First-principles data

We ran DFT (LDA) on FeCoPdNi (P2/m) and found that its average DOS within approximately ±0.2 eV of the Fermi level is 0.986 states/eV per atom, its avg. Fermi velocity vF is 3.060 10⁵ m/s, its near-EF spin polarization is -66.57 % and its maximum atom-resolved spin moment is 2.721 μB.

We ran r2SCAN+D3(BJ) on SrAu2F12 (strontium hexafluoroaurate(V)) (P-4m2) and found that its computed lowest direct band-gap energy E_dir is 2.093 eV.

When Ge7C (P-43m) is calculated with GFN1-xTB (tight binding) (remark: without LO-TO splitting), the highest phonon wavenumber at q = 0 (without LO–TO splitting) is 311 cm^-1.

When PbVO3 (Pnma) (on the lattice of CaVO3) is calculated with PBEsol+DMFT, the largest lasting magnetic moment of any d shell in the paramagnetic regime is 0.331 μB, the instantaneous d-shell moment (maximum over sites) is 1.572 μB and the quasiparticle mass renormalisation is 1.542.

We ran r2SCAN+D3(BJ) on C8H18N2Te4 (C2/m) and found that its E_f is 0.00 eV per atom.

When Cu9In2Ge (P4/mmm) is calculated with MACE-MPA-0 (machine-learned potential), the cell volume per atom is 13.9 Å³ per atom.

When CuAuNiSn2 (P3m1) is calculated with DFT (LDA), the bulk modulus K is 128 GPa.

We ran DFT (PBEsol) on Sn3SiC (Cm) and found that its cell volume per atom is 23.1 Å³ per atom.

When InGa5N3As3 (Pmm2) is calculated with SevenNet-0 (machine-learned potential), the lowest Γ-point phonon frequency excluding acoustic modes (imaginary reported as negative) is 45.85 cm^-1.

We ran DFT (r2SCAN) on Ce2FeO4 (I4/mmm) and found that its average DOS within approximately ±0.2 eV of the Fermi level is 1.210 states/eV per atom, its near-EF spin polarization is 59.62 % and its maximum atom-resolved spin moment is 3.284 μB.

When TiRu2Al (P4/mmm) is calculated with optB88-vdW (remark: doubtful: it includes the strain energy of another functional's geometry), the E_f is -0.75 eV per atom.

We ran DFT (r2SCAN) on Ga2Sn4BiAs (Aem2) ((001)-plane biaxial strain: +3.6%) and found that its cell volume per atom is 32.6 Å³ per atom.